{"compound": "tetragonal Tl2CuNiCl6", "space_group": "I4/mmm, No. 139", "method": "r2SCAN+U", "saturation magnetization [T]": 0.050}
{"compound": "orthorhombic VWB3", "space_group": "Cmcm, No. 63", "method": "DFT-r2SCAN", "bulk modulus K [GPa]": 323}